{"formula": "tetragonal Li₂BaGeO₄ (100)", "sg": "I-42m", "case": "8.1 Å thick layer", "xc": "PBEsol", "ionization energy [eV]": 6.0}
{"formula": "Ruddlesden–Popper K₂NiF₄ (001)", "case": "13.0 Å thick layer", "xc": "r2SCAN+rVV10", "remark": "not the ground state", "ionization energy [eV]": 4.3}
{"formula": "tetragonal Li₂HgSiSe₄ (100)", "sg": "I-42m", "case": "14.3 Å thick layer", "xc": "PBEsol", "ionization energy [eV]": 4.9}
{"formula": "Ga3As2Sb", "sg": "P31m", "case": "(10-10) surface, 6.2 Å film", "xc": "LDA", "ionization energy [eV]": 5.4}
{"formula": "perovskite ZnGeO₃ (001)", "sg": "Pnma", "case": "10.0 Å thick layer", "xc": "SCAN+rVV10", "ionization energy [eV]": 7.3}
{"formula": "monoclinic MgPbSe₂ (100)", "sg": "C2/m", "case": "16.2 Å thick layer", "xc": "WC", "ionization energy [eV]": 4.4}
{"formula": "monoclinic HfZr₂TiS₈", "sg": "Pm", "case": "ultrathin sheet, 1-layer slab", "xc": "optB88-vdW", "ionization energy [eV]": 6.6}
{"formula": "monoclinic Ba₂SrAl₂As₄ (010)", "sg": "C2/m", "case": "8.3 Å thick layer", "xc": "r2SCAN", "ionization energy [eV]": 3.2}